Calculated properties

formula & symmetry & case & functional & remark & result \\
\hline
bare C54 TiSi$_{2}$(001) surface & - & reaction [C5H7O2]* + Ru(tmm)(CO)3 → [C5H7O2]Ru(tmm)(CO)2* + CO (Ru(tmm)(CO)3 = tricarbonyl(trimethylenemethane)ruthenium) at a full inhibitor layer of acetylacetone (enol) (bound by Hacac → C5H7O2* + H*; 2.6 per nm²), less one molecule per cell,, in-plane cell area 1.57 nm², pressure of the gas 10 Pa & transition-state theory on rev-vdW-DF2//r2SCAN+rVV10 & not checked against measurements; an upper limit; assumes that the by-product leaves freely; from a constrained structure, not a true saddle; the final products' energy is unknown; the slab has a lower form; the top may be a constrained point on the way into the layer; with estimated vibrations & log10 of the net rate per site in s⁻¹ at 150 °C, for this reaction in the absence of competing ones -9.0; log10 of the net rate per site in s⁻¹ at 250 °C, for this reaction in the absence of competing ones -5.9; log10 of the net rate per site in s⁻¹ at 350 °C, for this reaction in the absence of competing ones -5.3 \\
SiN(CH3)2 adsorbed on Si/Ti-terminated Ti5Si3(0001) & - & - & r2SCAN+rVV10//rev-vdW-DF2 & the same calculation in rev-vdW-DF2 missed its lab check; run without spin, with rev-vdW-DF2's change with spin added; the program warned about an electronic state & formation energy relative to CH$_{4}$(g), NH$_{3}$(g), SiH$_{4}$(g) and H$_{2}$(g) 0.33 eV \\
bcc Mo(110)/Mo(110) interface with 10.7 × 10¹⁴ O atoms/cm² between the two sides & - & stack given from the bottom upwards, close-packed rows aligned & PBEsol + Landauer transport & the same calculation in r2SCAN missed its lab check on sharp joins of pure metals; an idealized interface & resistance–area product (RA) 2.36 fΩ m²; mean probability of electron backscattering at the interface 73.8 %; Landauer conductance per unit area 0.3125 ×10¹⁵ S/m² \\
(101)-oriented α-cristobalite SiO$_{2}$ with 4.9 single surface silanol groups per square nanometer & - & etch step (*O)2SnF2 + H2O(g) → (*O)SnF2(OH) + *OH (H2O breaking the Sn-O back bond; once the site has reacted with 1 HF; Sn in place of the reacting Si atom; the site also has a dative bond to *OH), supercell cross-section 1.63 nm² & HSE06-D3(BJ)//r2SCAN+rVV10 & r2SCAN+rVV10 missed its lab check on barriers; the saddle covers only part of the step & activation energy E$_{a}$ with respect to the adsorbed reactant state 1.55 eV; energy of the transition state with respect to the infinitely separated reactants 0.55 eV; reverse activation barrier 0.76 eV \\
L21 ScPd$_{2}$In & - & geometry optimized at the r²SCAN level & DFT-r2SCAN & the lattice has imaginary phonons at 295 K in one or more functionals & average carrier speed at the Fermi level 7.09 ×10⁵ m/s \\
hydroxylated α-Al$_{2}$O$_{3}$(0001) surface with 15.3 bridging OH groups per nm² & - & Al atom (in C3H9Al, which has no bond to the surface; bonded to 3 C) of the adsorbed product of the step O-SiMe3* + Al2Me6 → O-Al2Me5* + SiMe4 (earlier: SiMe3(NMe2) binds at O-H and loses NMe2 as HNMe2), surface concentration Γ = 0.73 nm⁻² & r2SCAN ΔSCF on r2SCAN+rVV10 geometries & not checked against measurements; the product may have lower forms & core-level Al 2p3/2 binding-energy shift (relative to Al bonded to 4 C in gaseous Al2Me6) -1.72 eV; initial-state part of the Al 2p3/2 shift (relative to Al bonded to 4 C in gaseous Al2Me6) -1.07 eV; final-state (screening) part of the Al 2p3/2 shift (relative to Al bonded to 4 C in gaseous Al2Me6) -0.65 eV \\
HfO$_{2}$ & #29 & N$_\text{O}$–H$_\text{i}$, lowest-energy configuration for each charge state & DFT-HSE06 & its two charges lie on unlike sites or axes; not checked against measurements & Fermi level above E$_{V}$ at which the stable charge state changes between 0 and -2, for a hydrostatic volume change of -1.5% 4.635 eV; Fermi level above E$_{V}$ at which the stable charge state changes between 0 and -2, for a hydrostatic volume change of +1.5% 4.558 eV; thermodynamic transition level ε(0/-2) relative to the valence band maximum under -2% biaxial strain in the (001) plane 4.556 eV; thermodynamic transition level ε(0/-2) relative to the valence band maximum under +2% biaxial strain in the (001) plane 4.564 eV; thermodynamic transition level ε(0/-2) relative to the valence band maximum, uniaxial stress along [100] giving -1% strain 4.566 eV; thermodynamic transition level ε(0/-2) relative to the valence band maximum, uniaxial stress along [100] giving +1% strain 4.619 eV \\
CHNCH* → HCN* + CH* on Al/Ir-terminated IrAl(110) & - & - & RPBE//rev-vdW-DF2 & not checked against measurements & surface reaction energy ΔE, each adsorbate in its own cell 0.64 eV \\
the gas-phase dissociative electron attachment e⁻ + MoOCl(NMe2) → MoO(NMe2)⁻ + Cl & - & - & B2GP-PLYP-D3(BJ)//ωB97X-D3(BJ) & not checked against measurements; a ground state's spin is unsure; spin-contaminated & thermochemical threshold at 0 K 3.77 eV \\
4H-SiC & - & point defect Cu$_\text{Si}$, hexagonal Si site, spin moment 1 μB in charge state -2 and 0 μB in charge state -3 & DFT-HSE06 & - & generalised configuration coordinate offset ΔQ between the -2 and -3 charge states 0.53 amu^½ Å; largest single-atom relaxation between charge states -2 and -3 0.05 Å \\
the gas-phase reaction ScCl2(NEtMe) → ScCl2 + NEtMe & - & - & a collision-limit estimate on ωB97M-V//PBE0-D3(BJ) & not checked against measurements & log10(k∞,max/s⁻¹) at 200 °C -20.8; log10(k∞,max/s⁻¹) at 300 °C -13.8; log10(k∞,max/s⁻¹) at 400 °C -8.9 \\
a-In-Ga-O (cation ratio In:Ga = 3:1) & - & mean spectrum of 8 random O atoms, melt-quench model no. 2, without defects, 1 eV smearing, energy calibration from the experimental ZnO peak position & r2SCAN with half a core hole & such values missed their lab check; a learned potential made the glass & rising-edge energy at 0.25 Mb in the O K-edge absorption spectrum 531.56 eV; centre of gravity of the oxygen K-edge X-ray absorption spectrum over 528–548 eV 538.44 eV; 1st peak energy in O K-XANES (of 2 peaks) 533.6 eV; O K-edge NEXAFS peak energy (2nd peak out of 2) 537.4 eV \\
gas-phase dissociative electron attachment e⁻ + Si(NMe2)2(NEtMe) → Si(NMe2)2 + NEtMe⁻ & - & - & B2GP-PLYP-D3(BJ)//ωB97X-D3(BJ) & not checked against measurements & thermochemical threshold at 0 K 1.43 eV \\
gas-phase dissociation AlH3(NHMe2) → AlH3 + HNMe2 & - & - & CCSD(T)//ωB97X-D3(BJ) & not checked against measurements & bond dissociation energy D_0 1.39 eV \\
gas-phase reaction La(dmae)3 → La(dmae)2 + dmae & - & dmae: 2-dimethylaminoethoxo & a collision-limit estimate on ωB97M(2)//PBE0-D3(BJ) & not checked against measurements; the functionals disagree widely & log10(k∞,max/s⁻¹) at 200 °C -36.3; log10(k∞,max/s⁻¹) at 300 °C -26.3; log10(k∞,max/s⁻¹) at 400 °C -19.3 \\
P-4m2 Si$_{3}$Ge with 2.5×10²⁰ In atoms/cm³ occupying 0.694% of the Si positions & - & ordered alloy, periodic array of neutral dopants, site beside 2 Si and 2 Ge, at the undoped r2SCAN lattice, site symmetry mm2, no spin-orbit coupling & TASK on r2SCAN geometries & the same calculation in HSE06 missed its lab check; another form is close in energy, and other methods may prefer it & rigid-band m*$_{opt}$ of the dopant-free host at matched hole concentration 0.286 m₀; unscreened Drude plasma frequency of the pure host with equivalent rigid-band hole doping 1.10 eV \\
extra Mg atom in methyl-doped organosilicate glass (SiCOH) at one CH3 to three Si & - & q = +1, midgap Fermi level, mean over the most stable site in each supercell & DD-PBE0 on r2SCAN geometries & not checked against measurements; the glass is a bond-switching model & solution energy relative to a free Mg atom -1.14 eV \\
gas-phase reaction SBr2 → SBr + Br & - & - & a collision-limit estimate on PBE0-D3(BJ) & not checked against measurements & log10(k∞,max/s⁻¹) at 200 °C -6.8; log10(k∞,max/s⁻¹) at 300 °C -2.9; log10(k∞,max/s⁻¹) at 400 °C -0.1 \\
GaSb & #216 & Zr replacing Ga at the coherent twin interface with (111) twin plane, twinned by rotation, not reflection, net charge +1 & DFT-r2SCAN & not checked against measurements & dopant segregation energy at the site closest to the fault plane, taken from the side of the polar fault with the lower dopant energy, negative values meaning segregation is favored -0.102 eV \\
NMe3 adsorbed on amorphous Si2N2O with 1.7 NH2, 3.4 OH and 3.4 NH per nm² & - & 0.85 intact molecules per nm² & r2SCAN+rVV10 & one small patch, and a learned potential made the glass; the surface is metastable, as it has a lower form & surface deformation energy 0.29 eV; deformation energy of the adsorbate 0.01 eV; interaction energy between the deformed adsorbate and the deformed surface -0.93 eV; dispersion component of the adsorption energy from the nonlocal correlation functional -0.20 eV \\
surface reaction of acac ligands with adsorbed N$_2$H$_4$ to adsorbed Hacac and NH$_2$NH on Cu(111) & - & Hacac: acetylacetone (enol), acac: acetylacetonate & rev-vdW-DF2 & not checked against measurements & surface reaction energy ΔE, each adsorbate in its own cell -0.03 eV \\
Al$_{2}$O$_{3}$ on In$_{0.5}$Ga$_{0.5}$As(001) with cation termination & - & O atom (bonded to 3 Al at 1.78 to 1.83 Å; 2.5 Å from the defect's centre; 2.5 Å into the amorphous Al2O3 from the interface) at an O vacancy (charge 0; 3.3 Å into the amorphous Al2O3 from the interface) in a stack & HSE06 ΔSCF & atoms' shifts narrowly missed their lab check; one small model of the interface; the alloy is an ordered stand-in & O 1s core-level shift relative to the same atom in the defect-free structure -0.13 eV \\
F⁻ + CHBr⁺ ion-pair channel of gas-phase CHFBr under electron impact & - & - & B2GP-PLYP-D3(BJ)//ωB97X-D3(BJ) & not checked against measurements & thermochemical threshold at 0 K 10.34 eV \\
β-Si$_{3}$N$_{4}$ (0001) with surface densities of 6.0 nm⁻² for NH$_{2}$ and 6.0 nm⁻² for NH & - & N atom (in C4H14N3Zr; bonded to 2 C and Zr; one of 2 alike) of the adsorbed product of the step N-Zr(NMe2)3* + NH3 → N-Zr(NH2)(NMe2)2* + HNMe2 (earlier: Zr(NMe2)4 binds at N-H and loses NMe2 as HNMe2), surface concentration Γ = 0.67 nm⁻² & PBEsol ΔSCF on r2SCAN+rVV10 geometries & its lab check passed, but had no case like this; the product may have lower forms & N 1s XPS binding energy referred to the vacuum level of the surface before adsorption and calibrated to a single measured peak 401.36 eV; nitrogen 1s core-electron binding energy shift (ΔCEBE) from the same level in the substrate 0.80 eV \\